First-principles data

[DFT (PBEsol)] TaRhNiCu (I-4m2): orientation-averaged ρλ product = 11.26 10⁻¹⁶ Ω m², ρ_0λ within the basal plane = 14.19 10⁻¹⁶ Ω m², ρλ along the c-axis = 7.963 10⁻¹⁶ Ω m², ν_VRH = 0.333, longitudinal sound velocity v_l (polycrystalline) = 5.315 km/s, aggregate shear-wave velocity V_S = 2.658 km/s
[DFT (PBEsol)] Zr2PdN (R3m): orientation-averaged ρλ product = 16.83 10⁻¹⁶ Ω m², ρ_0λ within the basal plane = 12.45 10⁻¹⁶ Ω m², ρλ along the c-axis = 57.04 10⁻¹⁶ Ω m², ν_VRH = 0.342, longitudinal sound velocity v_l (polycrystalline) = 5.617 km/s, aggregate shear-wave velocity V_S = 2.750 km/s
[r2SCAN meta-GGA] Cu3AgRh2 (#123): orientation-averaged ρλ product = 7.995 10⁻¹⁶ Ω m², ρ_0λ within the basal plane = 7.006 10⁻¹⁶ Ω m², ρλ along the c-axis = 11.14 10⁻¹⁶ Ω m²
[DFT (PBEsol)] MgLa2Ca (#99): orientation-averaged ρλ product = 15.23 10⁻¹⁶ Ω m², ρ_0λ within the basal plane = 12.99 10⁻¹⁶ Ω m², ρλ along the c-axis = 23.27 10⁻¹⁶ Ω m², ν_VRH = 0.239, longitudinal sound velocity v_l (polycrystalline) = 3.284 km/s, aggregate shear-wave velocity V_S = 1.924 km/s
[DFT (PBEsol)] AuPtLaMg (#160): orientation-averaged ρλ product = 16.38 10⁻¹⁶ Ω m², ρ_0λ within the basal plane = 13.42 10⁻¹⁶ Ω m², ρλ along the c-axis = 29.30 10⁻¹⁶ Ω m², ν_VRH = 0.328, longitudinal sound velocity v_l (polycrystalline) = 3.514 km/s, aggregate shear-wave velocity V_S = 1.778 km/s
[DFT (PBEsol)] IrBaAs2 (#166): orientation-averaged ρλ product = 16.90 10⁻¹⁶ Ω m², ρ_0λ within the basal plane = 14.08 10⁻¹⁶ Ω m², ρλ along the c-axis = 28.15 10⁻¹⁶ Ω m², ν_VRH = 0.287, longitudinal sound velocity v_l (polycrystalline) = 4.025 km/s, aggregate shear-wave velocity V_S = 2.202 km/s
[DFT (PBEsol)] ZnIr3 (#123): orientation-averaged ρλ product = 6.859 10⁻¹⁶ Ω m², ρ_0λ within the basal plane = 6.173 10⁻¹⁶ Ω m², ρλ along the c-axis = 8.821 10⁻¹⁶ Ω m², ν_VRH = 0.285, longitudinal sound velocity v_l (polycrystalline) = 4.965 km/s, aggregate shear-wave velocity V_S = 2.722 km/s
[DFT (PBEsol)] InNi2Sb (#187): orientation-averaged ρλ product = 9.160 10⁻¹⁶ Ω m², ρ_0λ within the basal plane = 7.249 10⁻¹⁶ Ω m², ρλ along the c-axis = 19.38 10⁻¹⁶ Ω m², ν_VRH = 0.328, longitudinal sound velocity v_l (polycrystalline) = 4.657 km/s, aggregate shear-wave velocity V_S = 2.355 km/s
[DFT (PBEsol)] LaY2Cd (P4/mmm): orientation-averaged ρλ product = 14.48 10⁻¹⁶ Ω m², ρ_0λ within the basal plane = 13.26 10⁻¹⁶ Ω m², ρλ along the c-axis = 17.76 10⁻¹⁶ Ω m², ν_VRH = 0.271, longitudinal sound velocity v_l (polycrystalline) = 3.302 km/s, aggregate shear-wave velocity V_S = 1.849 km/s
[DFT (PBEsol)] PtPd2Au (P4/mmm): orientation-averaged ρλ product = 5.889 10⁻¹⁶ Ω m², ρ_0λ within the basal plane = 5.800 10⁻¹⁶ Ω m², ρλ along the c-axis = 6.077 10⁻¹⁶ Ω m², ν_VRH = 0.384, longitudinal sound velocity v_l (polycrystalline) = 4.187 km/s, aggregate shear-wave velocity V_S = 1.816 km/s
[DFT (PBEsol)] ScPdAuSn (F-43m): orientation-averaged ρλ product = 12.99 10⁻¹⁶ Ω m²
[DFT (PBEsol)] Zn2RuCa (#123): orientation-averaged ρλ product = 20.71 10⁻¹⁶ Ω m², ρ_0λ within the basal plane = 18.25 10⁻¹⁶ Ω m², ρλ along the c-axis = 28.34 10⁻¹⁶ Ω m², ν_VRH = 0.293
[DFT (PBEsol)] Cu2PtIr (#99): orientation-averaged ρλ product = 7.785 10⁻¹⁶ Ω m², ρ_0λ within the basal plane = 6.655 10⁻¹⁶ Ω m², ρλ along the c-axis = 11.79 10⁻¹⁶ Ω m², ν_VRH = 0.327, longitudinal sound velocity v_l (polycrystalline) = 4.671 km/s, aggregate shear-wave velocity V_S = 2.370 km/s
[N12] CuCaB (#187) (remark: doubtful: it relaxed to a cell whose proportions differ from the given one's by over 8%): orientation-averaged ρλ product = 7.525 10⁻¹⁶ Ω m², ρ_0λ within the basal plane = 7.336 10⁻¹⁶ Ω m², ρλ along the c-axis = 7.934 10⁻¹⁶ Ω m², ν_VRH = 0.371, longitudinal sound velocity v_l (polycrystalline) = 5.105 km/s, aggregate shear-wave velocity V_S = 2.308 km/s
[DFT (PBEsol)] AgBaN2 (#123): orientation-averaged ρλ product = 10.02 10⁻¹⁶ Ω m², ρ_0λ within the basal plane = 8.583 10⁻¹⁶ Ω m², ρλ along the c-axis = 15.07 10⁻¹⁶ Ω m², ν_VRH = 0.347, longitudinal sound velocity v_l (polycrystalline) = 4.255 km/s, aggregate shear-wave velocity V_S = 2.059 km/s
[DFT (PBEsol)] Ni2CuW (#119): orientation-averaged ρλ product = 10.34 10⁻¹⁶ Ω m², ρ_0λ within the basal plane = 7.868 10⁻¹⁶ Ω m², ρλ along the c-axis = 27.80 10⁻¹⁶ Ω m², ν_VRH = 0.374, longitudinal sound velocity v_l (polycrystalline) = 5.206 km/s, aggregate shear-wave velocity V_S = 2.333 km/s
[DFT (PBEsol)] AgPdSrMg (#160): orientation-averaged ρλ product = 15.57 10⁻¹⁶ Ω m², ρ_0λ within the basal plane = 13.75 10⁻¹⁶ Ω m², ρλ along the c-axis = 21.20 10⁻¹⁶ Ω m², ν_VRH = 0.274, longitudinal sound velocity v_l (polycrystalline) = 3.630 km/s, aggregate shear-wave velocity V_S = 2.025 km/s
[DFT (PBEsol)] Lu2N (R-3m): orientation-averaged ρλ product = 13.73 10⁻¹⁶ Ω m², ρ_0λ within the basal plane = 10.47 10⁻¹⁶ Ω m², ρλ along the c-axis = 36.41 10⁻¹⁶ Ω m², ν_VRH = 0.271, longitudinal sound velocity v_l (polycrystalline) = 3.917 km/s, aggregate shear-wave velocity V_S = 2.196 km/s
[DFT (PBEsol)] GaW2Ta (#123): orientation-averaged ρλ product = 10.66 10⁻¹⁶ Ω m², ρ_0λ within the basal plane = 14.77 10⁻¹⁶ Ω m², ρλ along the c-axis = 6.847 10⁻¹⁶ Ω m², ν_VRH = 0.317, longitudinal sound velocity v_l (polycrystalline) = 4.817 km/s, aggregate shear-wave velocity V_S = 2.494 km/s
[DFT (PBEsol)] NbTiY2Ge2 (#115): orientation-averaged ρλ product = 19.36 10⁻¹⁶ Ω m², ρ_0λ within the basal plane = 15.15 10⁻¹⁶ Ω m², ρλ along the c-axis = 43.68 10⁻¹⁶ Ω m², ν_VRH = 0.290
[DFT (PBEsol)] NiMo (#123): orientation-averaged ρλ product = 5.369 10⁻¹⁶ Ω m², ρ_0λ within the basal plane = 4.715 10⁻¹⁶ Ω m², ρλ along the c-axis = 7.425 10⁻¹⁶ Ω m², ν_VRH = 0.337, longitudinal sound velocity v_l (polycrystalline) = 6.209 km/s, aggregate shear-wave velocity V_S = 3.082 km/s
[DFT (PBEsol)] CuAg2Sr (#160): orientation-averaged ρλ product = 14.15 10⁻¹⁶ Ω m², ρ_0λ within the basal plane = 12.25 10⁻¹⁶ Ω m², ρλ along the c-axis = 20.54 10⁻¹⁶ Ω m², ν_VRH = 0.323, longitudinal sound velocity v_l (polycrystalline) = 3.372 km/s, aggregate shear-wave velocity V_S = 1.726 km/s
[r2SCAN meta-GGA] Y3Ir2Zn (P4/mmm): orientation-averaged ρλ product = 12.69 10⁻¹⁶ Ω m², ρ_0λ within the basal plane = 10.39 10⁻¹⁶ Ω m², ρλ along the c-axis = 22.80 10⁻¹⁶ Ω m²
[DFT (PBEsol)] WNbC (#156): orientation-averaged ρλ product = 10.69 10⁻¹⁶ Ω m², ρ_0λ within the basal plane = 11.38 10⁻¹⁶ Ω m², ρλ along the c-axis = 9.533 10⁻¹⁶ Ω m², ν_VRH = 0.258, longitudinal sound velocity v_l (polycrystalline) = 6.370 km/s, aggregate shear-wave velocity V_S = 3.637 km/s